{"compound": "MnAuZn4", "space_group": "P6/mmm", "method": "r2SCAN", "cell volume per atom [Å³ per atom]": 14.6}
{"compound": "Ga₂Hf₃Zn₂", "space_group": "Immm, #71", "method": "r2SCAN", "cell volume per atom [Å³ per atom]": 17.5}
{"compound": "Cs₂GeO₁₂Te₃", "space_group": "R3̄m, #166", "method": "r2SCAN", "cell volume per atom [Å³ per atom]": 14.2}
{"compound": "Bi₂VZr₆", "space_group": "P6̄2m, #189", "method": "r2SCAN", "cell volume per atom [Å³ per atom]": 22.9}
{"compound": "F₆NiTh", "space_group": "Fm3̄m, #225", "method": "r2SCAN+U", "cell volume per atom [Å³ per atom]": 19.0}
{"compound": "Bi₂CsK₃Na₂", "space_group": "P3m1, #156", "method": "r2SCAN+rVV10", "cell volume per atom [Å³ per atom]": 41.0}
{"compound": "CuNTi₃", "space_group": "Pm3̄m, #221", "method": "r2SCAN", "cell volume per atom [Å³ per atom]": 13.4}
{"compound": "Ag₂Mg₈Ni", "space_group": "C2/m, #12", "method": "r2SCAN", "cell volume per atom [Å³ per atom]": 19.3}
{"compound": "Mn₂NiSe₅", "space_group": "Cmcm, #63", "method": "r2SCAN+rVV10", "cell volume per atom [Å³ per atom]": 20.8}
{"compound": "Au₄Bi₂InSn", "space_group": "Imma, #74", "method": "r2SCAN", "cell volume per atom [Å³ per atom]": 24.1}
{"compound": "Ca₂NiRh₂", "space_group": "Immm, #71", "method": "r2SCAN", "cell volume per atom [Å³ per atom]": 19.4}
{"compound": "Sc4Co2PtZn", "space_group": "R-3m", "method": "r2SCAN", "cell volume per atom [Å³ per atom]": 16.9}
{"compound": "Rb2KMnF6", "space_group": "I4/m", "method": "r2SCAN+U", "cell volume per atom [Å³ per atom]": 17.3}
{"compound": "Cs₃La₂PuTe₆", "space_group": "C2/m, #12", "method": "r2SCAN+rVV10", "cell volume per atom [Å³ per atom]": 42.2}
{"compound": "C₂N₃OTi₆", "space_group": "C2/m, #12", "method": "r2SCAN", "cell volume per atom [Å³ per atom]": 9.8}
{"compound": "Au₁₁MgSr", "space_group": "C2/m, #12", "method": "r2SCAN", "cell volume per atom [Å³ per atom]": 19.3}